According to DFT (r2SCAN), Sc3Mg2Al in P-3m1 has an unscreened free-electron (Drude) plasma energy of 3.73 eV, a lowest plasmon energy of 12.80 eV, a negative of the ratio of the real to the imaginary part of the permittivity at 633 nm of 0.19, a solar absorptance α_s (opaque) of 44 %, a visible transmittance T_vis at a film thickness of 10 nm of 26 % and a width of the photon-energy range with hyperbolic dispersion of 0.00 eV.
At the DFT (r2SCAN) level, La2Cu2Al in C2/c, #15 shows an unscreened free-electron (Drude) plasma energy of 2.74 eV, a lowest bare plasma energy over all polarisations of 2.49 eV, a lowest plasmon energy of 11.89 eV, a negative of the ratio of the real to the imaginary part of the permittivity at 633 nm of 0.50, a solar absorptance α_s (opaque) of 36 % and a visible transmittance T_vis at a film thickness of 10 nm of 26 %.
According to DFT (r2SCAN), Y8C3NS4 in R-3m has an unscreened free-electron (Drude) plasma energy of 3.12 eV, a lowest bare plasma energy over all polarisations of 2.96 eV, a lowest plasmon energy of 1.02 eV, a transparency bandwidth above the plasmon resonance of 0.36 eV, a solar absorptance α_s (opaque) of 69 % and a visible transmittance T_vis at a film thickness of 10 nm of 54 %.
At the DFT (r2SCAN) level, Sr2IrPd3Sb4 in P-4m2, #115 shows an unscreened free-electron (Drude) plasma energy of 3.99 eV, a lowest bare plasma energy over all polarisations of 1.53 eV, a lowest plasmon energy of 13.57 eV, a negative of the ratio of the real to the imaginary part of the permittivity at 633 nm of 0.52, a solar absorptance α_s (opaque) of 42 % and a visible transmittance T_vis at a film thickness of 10 nm of 49 %.
At the DFT (r2SCAN) level, Mg3HfRh4 in R-3m, #166 shows an unscreened free-electron (Drude) plasma energy of 5.32 eV, a lowest bare plasma energy over all polarisations of 5.01 eV, a lowest plasmon energy of 15.13 eV, a negative of the ratio of the real to the imaginary part of the permittivity at 633 nm of 0.39, a solar absorptance α_s (opaque) of 40 % and a visible transmittance T_vis at a film thickness of 10 nm of 30 %.
At the DFT (r2SCAN) level, Y2Ni3RhAs4 in P-4m2 shows an unscreened free-electron (Drude) plasma energy of 3.53 eV, a lowest bare plasma energy over all polarisations of 2.89 eV, a lowest plasmon energy of 17.99 eV, a solar absorptance α_s (opaque) of 44 %, a visible transmittance T_vis at a film thickness of 10 nm of 26 % and a width of the photon-energy range with hyperbolic dispersion of 0.00 eV.
At the DFT (r2SCAN) level, V12RuSi3 in Pmmm, #47 shows an unscreened free-electron (Drude) plasma energy of 2.21 eV, a lowest plasmon energy of 21.38 eV, a negative of the ratio of the real to the imaginary part of the permittivity at 633 nm of 0.21, a solar absorptance α_s (opaque) of 34 %, a visible transmittance T_vis at a film thickness of 10 nm of 15 % and a width of the photon-energy range with hyperbolic dispersion of 0.00 eV.
According to DFT (r2SCAN), Mg8Ru in I4/mmm, #139 has an unscreened free-electron (Drude) plasma energy of 4.10 eV, a lowest bare plasma energy over all polarisations of 3.84 eV, a lowest plasmon energy of 12.17 eV, a negative of the ratio of the real to the imaginary part of the permittivity at 633 nm of 0.35, a solar absorptance α_s (opaque) of 31 % and a visible transmittance T_vis at a film thickness of 10 nm of 14 %.
According to DFT (r2SCAN), Ca2IrPtSn4 in Amm2, #38 has an unscreened free-electron (Drude) plasma energy of 4.04 eV, a lowest bare plasma energy over all polarisations of 3.69 eV, a lowest plasmon energy of 13.64 eV, a solar absorptance α_s (opaque) of 46 %, a visible transmittance T_vis at a film thickness of 10 nm of 26 % and a width of the photon-energy range with hyperbolic dispersion of 0.00 eV.
At the DFT (r2SCAN) level, YGa2Ge in P4/mmm shows an unscreened free-electron (Drude) plasma energy of 7.58 eV, a lowest bare plasma energy over all polarisations of 7.43 eV, a lowest plasmon energy of 14.76 eV, a negative of the ratio of the real to the imaginary part of the permittivity at 633 nm of 0.52, a solar absorptance α_s (opaque) of 24 % and a visible transmittance T_vis at a film thickness of 10 nm of 15 %.
According to DFT (r2SCAN), VW5Mo6 in Immm has an unscreened free-electron (Drude) plasma energy of 7.09 eV, a lowest bare plasma energy over all polarisations of 6.98 eV, a lowest plasmon energy of 15.53 eV, a solar absorptance α_s (opaque) of 36 %, a visible transmittance T_vis at a film thickness of 10 nm of 17 % and a width of the photon-energy range with hyperbolic dispersion of 0.00 eV.
At the DFT (r2SCAN) level, CaFeRuGe2 in I-4m2, #119 shows an unscreened free-electron (Drude) plasma energy of 3.51 eV, a lowest bare plasma energy over all polarisations of 3.41 eV, a lowest plasmon energy of 16.34 eV, a solar absorptance α_s (opaque) of 50 %, a visible transmittance T_vis at a film thickness of 10 nm of 27 % and a width of the photon-energy range with hyperbolic dispersion of 0.00 eV.
According to DFT (r2SCAN), PtCuZnGa in F-43m, #216 has an unscreened free-electron (Drude) plasma energy of 8.54 eV, a lowest plasmon energy of 2.31 eV, a transparency bandwidth above the plasmon resonance of 0.00 eV, a negative of the ratio of the real to the imaginary part of the permittivity at 633 nm of 4.2, a solar absorptance α_s (opaque) of 23 % and a visible transmittance T_vis at a film thickness of 10 nm of 65 %.
At the DFT (r2SCAN) level, YRuSi in Pnma, #62 shows an unscreened free-electron (Drude) plasma energy of 2.91 eV, a lowest bare plasma energy over all polarisations of 1.98 eV, a lowest plasmon energy of 17.95 eV, a solar absorptance α_s (opaque) of 49 %, a visible transmittance T_vis at a film thickness of 10 nm of 28 % and a width of the photon-energy range with hyperbolic dispersion of 0.00 eV.
According to DFT (r2SCAN), TiNiAs2 in Pnma, #62 has an unscreened free-electron (Drude) plasma energy of 2.99 eV, a lowest bare plasma energy over all polarisations of 2.36 eV, a lowest plasmon energy of 19.98 eV, a solar absorptance α_s (opaque) of 46 %, a visible transmittance T_vis at a film thickness of 10 nm of 25 % and a width of the photon-energy range with hyperbolic dispersion of 0.00 eV.
At the DFT (r2SCAN) level, TiIrZn3 in P21/m shows an unscreened free-electron (Drude) plasma energy of 3.72 eV, a lowest bare plasma energy over all polarisations of 3.52 eV, a lowest plasmon energy of 13.83 eV, a solar absorptance α_s (opaque) of 40 %, a visible transmittance T_vis at a film thickness of 10 nm of 18 % and a width of the photon-energy range with hyperbolic dispersion of 0.00 eV.
According to DFT (r2SCAN), ScAu2Sb in P4/mmm, #123 has an unscreened free-electron (Drude) plasma energy of 5.15 eV, a lowest bare plasma energy over all polarisations of 5.04 eV, a lowest plasmon energy of 12.73 eV, a negative of the ratio of the real to the imaginary part of the permittivity at 633 nm of 0.25, a solar absorptance α_s (opaque) of 37 % and a visible transmittance T_vis at a film thickness of 10 nm of 25 %.
At the DFT (r2SCAN) level, Ni8In2Sb in C2/m, #12 shows an unscreened free-electron (Drude) plasma energy of 4.42 eV, a lowest bare plasma energy over all polarisations of 4.24 eV, a lowest plasmon energy of 15.48 eV, a negative of the ratio of the real to the imaginary part of the permittivity at 633 nm of 0.44, a solar absorptance α_s (opaque) of 39 % and a visible transmittance T_vis at a film thickness of 10 nm of 35 %.
At the DFT (r2SCAN) level, Hf6PtIn2 in P-62m, #189 shows an unscreened free-electron (Drude) plasma energy of 3.80 eV, a lowest bare plasma energy over all polarisations of 1.77 eV, a lowest plasmon energy of 14.73 eV, a solar absorptance α_s (opaque) of 46 %, a visible transmittance T_vis at a film thickness of 10 nm of 24 % and a width of the photon-energy range with hyperbolic dispersion of 0.00 eV.
At the DFT (r2SCAN) level, CaNiCuZn in R3m, #160 shows an unscreened free-electron (Drude) plasma energy of 5.61 eV, a lowest bare plasma energy over all polarisations of 3.48 eV, a lowest plasmon energy of 6.41 eV, a negative of the ratio of the real to the imaginary part of the permittivity at 633 nm of 0.68, a solar absorptance α_s (opaque) of 34 % and a visible transmittance T_vis at a film thickness of 10 nm of 39 %.
At the DFT (r2SCAN) level, Sc2Al3Si2 in C2/m, #12 shows an unscreened free-electron (Drude) plasma energy of 4.41 eV, a lowest bare plasma energy over all polarisations of 4.04 eV, a lowest plasmon energy of 16.28 eV, a solar absorptance α_s (opaque) of 42 %, a visible transmittance T_vis at a film thickness of 10 nm of 17 % and a width of the photon-energy range with hyperbolic dispersion of 0.00 eV.
According to DFT (r2SCAN), Co2ZnAl in P4/mmm, #123 has an unscreened free-electron (Drude) plasma energy of 4.73 eV, a lowest bare plasma energy over all polarisations of 4.48 eV, a lowest plasmon energy of 17.49 eV, a negative of the ratio of the real to the imaginary part of the permittivity at 633 nm of 0.26, a solar absorptance α_s (opaque) of 45 % and a visible transmittance T_vis at a film thickness of 10 nm of 30 %.
At the DFT (r2SCAN) level, V4C in I4_1/amd, #141 shows an unscreened free-electron (Drude) plasma energy of 2.36 eV, a lowest bare plasma energy over all polarisations of 1.88 eV, a lowest plasmon energy of 20.92 eV, a solar absorptance α_s (opaque) of 40 %, a visible transmittance T_vis at a film thickness of 10 nm of 15 % and a width of the photon-energy range with hyperbolic dispersion of 0.00 eV.
At the DFT (r2SCAN) level, MgRuPtSn in Pmmm, #47 shows an unscreened free-electron (Drude) plasma energy of 4.22 eV, a lowest bare plasma energy over all polarisations of 3.81 eV, a lowest plasmon energy of 16.56 eV, a solar absorptance α_s (opaque) of 47 %, a visible transmittance T_vis at a film thickness of 10 nm of 23 % and a width of the photon-energy range with hyperbolic dispersion of 0.00 eV.
According to DFT (r2SCAN), Cu5Au6Ge in Cmmm, #65 has an unscreened free-electron (Drude) plasma energy of 6.58 eV, a lowest bare plasma energy over all polarisations of 6.29 eV, a negative of the ratio of the real to the imaginary part of the permittivity at 633 nm of 1.3, a solar absorptance α_s (opaque) of 24 %, a visible transmittance T_vis at a film thickness of 10 nm of 36 % and a width of the photon-energy range with hyperbolic dispersion of 0.00 eV.
According to DFT (r2SCAN), Hf2CuSb3 in P-4m2, #115 has an unscreened free-electron (Drude) plasma energy of 3.93 eV, a lowest bare plasma energy over all polarisations of 2.17 eV, a lowest plasmon energy of 17.23 eV, a negative of the ratio of the real to the imaginary part of the permittivity at 633 nm of 0.10, a solar absorptance α_s (opaque) of 48 % and a visible transmittance T_vis at a film thickness of 10 nm of 33 %.
At the DFT (r2SCAN) level, CaLaZnAl in F-43m, #216 shows an unscreened free-electron (Drude) plasma energy of 3.54 eV, a lowest plasmon energy of 11.69 eV, a solar absorptance α_s (opaque) of 40 %, a visible transmittance T_vis at a film thickness of 10 nm of 18 % and an absorptive part ε_2 of the interband dielectric function averaged from 800 to 2500 nm of 28.
At the DFT (r2SCAN) level, RhPt2 in P-3m1, #164 shows an unscreened free-electron (Drude) plasma energy of 6.74 eV, a lowest bare plasma energy over all polarisations of 5.34 eV, a negative of the ratio of the real to the imaginary part of the permittivity at 633 nm of 1.1, a solar absorptance α_s (opaque) of 19 %, a visible transmittance T_vis at a film thickness of 10 nm of 16 % and a width of the photon-energy range with hyperbolic dispersion of 0.00 eV.
At the DFT (r2SCAN) level, BaCa3Rh in Imm2 shows an unscreened free-electron (Drude) plasma energy of 1.91 eV, a lowest bare plasma energy over all polarisations of 1.84 eV, a lowest plasmon energy of 8.74 eV, a negative of the ratio of the real to the imaginary part of the permittivity at 633 nm of 0.40, a solar absorptance α_s (opaque) of 43 % and a visible transmittance T_vis at a film thickness of 10 nm of 45 %.
According to DFT (r2SCAN), MgHfRhCu in F-43m, #216 has an unscreened free-electron (Drude) plasma energy of 5.55 eV, a lowest plasmon energy of 13.59 eV, a negative of the ratio of the real to the imaginary part of the permittivity at 633 nm of 0.00, a solar absorptance α_s (opaque) of 39 %, a visible transmittance T_vis at a film thickness of 10 nm of 45 % and an absorptive part ε_2 of the interband dielectric function averaged from 800 to 2500 nm of 32.
According to DFT (r2SCAN), Rh2ZrGe in Cmcm, #63 has an unscreened free-electron (Drude) plasma energy of 3.83 eV, a lowest bare plasma energy over all polarisations of 3.14 eV, a lowest plasmon energy of 17.76 eV, a solar absorptance α_s (opaque) of 47 %, a visible transmittance T_vis at a film thickness of 10 nm of 23 % and a width of the photon-energy range with hyperbolic dispersion of 0.00 eV.
At the DFT (r2SCAN) level, CaLaZn10 in Pmmm shows an unscreened free-electron (Drude) plasma energy of 4.78 eV, a lowest bare plasma energy over all polarisations of 3.82 eV, a lowest plasmon energy of 11.49 eV, a negative of the ratio of the real to the imaginary part of the permittivity at 633 nm of 0.16, a solar absorptance α_s (opaque) of 35 % and a visible transmittance T_vis at a film thickness of 10 nm of 16 %.